First-principles data

B2GP-PLYP-D3(BJ)//ωB97X-D3(BJ) predicts that the gas-phase dissociative ionization e⁻ + SnH(vinyl) → SnH + C2H3⁺ + 2 e⁻ (remark: not checked against measurements) has a thermochemical reaction threshold ΔE(0 K) of 11.34 eV.
PBE0-D3(BJ)//ωB97X-D3(BJ) gives the formation of the CF3⁺/F⁻ ion pair in electron collisions with free CF4 molecules (remark: not checked against measurements) a thermochemical reaction threshold ΔE(0 K) of 11.26 eV.
B2GP-PLYP-D3(BJ)//ωB97X-D3(BJ) predicts that dissociative electron attachment to gas-phase PbOCl yielding O⁻ and PbCl (remark: not checked against measurements) has a thermochemical reaction threshold ΔE(0 K) of 1.20 eV.
CCSD(T)//ωB97X-D3(BJ) predicts that e + RuHCl → H + RuCl+ + 2e (dissociative ionization, gas phase) (remark: not checked against measurements; a ground state's spin is unsure) has a thermochemical reaction threshold ΔE(0 K) of 10.64 eV.
r2SCAN-D4//ωB97X-D3(BJ) gives the gas-phase dissociative ionization e⁻ + EtCpH → C5H5 (SMILES [C]1=CC=CC1) + C2H5⁺ + 2 e⁻ (parent molecule: 1-ethylcyclopentadiene) a thermochemical reaction threshold ΔE(0 K) of 12.45 eV.
CCSD(T)//ωB97X-D3(BJ) predicts that dissociative electron attachment to gas-phase FNO2 yielding O⁻ and FNO (remark: not checked against measurements) has a thermochemical reaction threshold ΔE(0 K) of 1.34 eV.
CCSD(T)//ωB97X-D3(BJ) predicts that the process WOCl3(g) + e⁻ → WCl3(g) + O⁺(g) + 2e⁻ (remark: not checked against measurements; some of this molecule's thresholds have a large triples correction) has a thermochemical reaction threshold ΔE(0 K) of 20.56 eV.
r2SCAN-D4//ωB97X-D3(BJ) gives dissociative electron attachment to gas-phase CH2SiH3 forming CH2⁻ and SiH3 (parent molecule: silylmethyl radical) (remark: not checked against measurements) a thermochemical reaction threshold ΔE(0 K) of 3.43 eV.
B2GP-PLYP-D3(BJ)//ωB97X-D3(BJ) gives dissociative electron attachment to gas-phase PdS producing Pd⁻ and S (remark: not checked against measurements) a thermochemical reaction threshold ΔE(0 K) of 2.27 eV.
r2SCAN-D4//ωB97X-D3(BJ) predicts that the reaction TeO2Br(g) + e⁻ → TeO2⁻(g) + Br(g) (remark: not checked against measurements) has a thermochemical reaction threshold ΔE(0 K) of -1.19 eV.
r2SCAN-D4//ωB97X-D3(BJ) gives the gas-phase dissociative electron attachment e⁻ + Al(EtCp)Me → AlMe + EtCp⁻ (remark: not checked against measurements) a thermochemical reaction threshold ΔE(0 K) of 0.58 eV.
ωB97M-V//ωB97X-D3(BJ) predicts that the formation of the C(OH)2⁺/O⁻ ion pair in electron collisions with free CO(OH)2 molecules (parent molecule: carbonic acid) (remark: not checked against measurements) has a thermochemical reaction threshold ΔE(0 K) of 14.25 eV.
B2GP-PLYP-D3(BJ)//ωB97X-D3(BJ) gives the dissociation of gas-phase GaBr3(C2H4) on electron capture into neutral Br and a loose fragment complex of overall formula GaBr2(C2H4)⁻ (remark: not checked against measurements) a thermochemical reaction threshold ΔE(0 K) of 0.69 eV.
ωB97M-V//ωB97X-D3(BJ) predicts that the gas-phase dissociative electron attachment e⁻ + mmp → CH3OCH2C(CH3)2⁻ (as loosely held pieces) + O (parent molecule: 1-methoxy-2-methyl-2-propoxyl radical) (remark: not checked against measurements) has a thermochemical reaction threshold ΔE(0 K) of 2.92 eV.
r2SCAN-D4//ωB97X-D3(BJ) predicts that the gas-phase ion-pair formation e⁻ + Si(NH2)(NMe2)2 → Si(NMe2)2⁺ + NH2⁻ + e⁻ (remark: not checked against measurements) has a thermochemical reaction threshold ΔE(0 K) of 9.29 eV.
ωB97M-V//ωB97X-D3(BJ) gives the gas-phase dissociative ionization e⁻ + SnMe3(SMe) → SnMe2(SMe)⁺ + CH3 + 2 e⁻ (remark: not checked against measurements) a thermochemical reaction threshold ΔE(0 K) of 9.22 eV.